Calculated properties

S2SbTl (space group C2/c)
functional: r2SCAN+rVV10
static k value: 63.8
measured: S2SbTl (P-1): static permittivity 11.891 (300 K)

Li2MgIr (space group P-43m)
functional: r2SCAN
D_calc: 6.57 g/cm³
energy relative to competing phases: 122 meV per atom
cohesion energy: 3.15 eV/atom
D(E_F): 0.32 per eV per atom

NaZrS2 (space group R-3m)
functional: r2SCAN+rVV10
width of the transparency window above the lowest plasmon: 0.75 eV
width of the photon-energy range with indefinite permittivity: 1.18 eV
C* (CIE L*C*h): 26
CIE 1976 lightness (L*): 42
a*: 1
yellowness (b*): -26

CdBrCl (space group P3m1)
functional: the Bethe-Salpeter equation (on r2SCAN's bands)
BSE binding energy of the lowest singlet exciton: 0.424 eV
energy separation from S_1 to the first bright excitonic state: 0.000 meV
first bright exciton's total oscillator strength: 1.26 per nm³
ΔE_ST: 86.3 meV

CuLu2Si3 (space group Imm2)
functional: r2SCAN
E_form: -0.68 eV/atom

Ti2SiH (space group I4/mcm)
functional: r2SCAN
E_form: -0.76 eV/atom

In2(TeO3)3 (space group Pnma)
functional: r2SCAN
remark: without LO-TO splitting
maximum zone-center phonon frequency (no LO-TO splitting): 731 cm-1

CuNaSe (space group P4/nmm), temperature: 300
functional: PET-MAD, anharmonic (SCPH), on a structure that the potential relaxed and DFT didn't
lowest static phonon frequency in the supercell at 300 K (SCPH, machine-learned potential): 31 cm-1
lowest cell-doubling ω_static (SCPH, 300 K, MLIP): 31 cm-1
σ^A(300 K) from SCPH using an ML potential: 0.42
SCPH phonon free energy at 300 K using a machine learning interatomic potential: -44.0 meV per atom
temperature above which the structure is dynamically stable by SCPH with a machine-learning interatomic potential: 0.0 K

As2Te2S (space group P21/c)
functional: r2SCAN
electronic part of the relative permittivity at the r²SCAN level: 12.30

Ac3Bi5Ti (space group P63/mcm)
functional: PBEsol, Reuss's bound at 300 K
PBEsol-calculated K_Reuss at 300 K: 52.6 GPa

PS4SrTl (space group Pnma)
functional: r2SCAN+rVV10
computed E_g (direct): 2.35 eV

CaFMgO4P (space group C2/c)
functional: r2SCAN
E_form: -3.23 eV/atom

C4In2O6 (space group C2/m)
functional: HSE06
computed E_g (direct): 3.41 eV

BaGeN2 (space group Cmce)
functional: an optimally tuned hybrid (PBE-based)
optimally tuned α_SR: 17.8 %
Wannier function spread (tuning orbital): 2.02 Å²

Ra3Au (space group Immm)
functional: PBEsol
Allen–Dynes logarithmic average frequency: 4.2 meV
λ⟨ω²⟩: 7 meV²

CsS5SnTa (space group P1)
functional: r2SCAN+rVV10
remark: without LO-TO splitting
maximum zone-center phonon frequency (no LO-TO splitting): 447 cm-1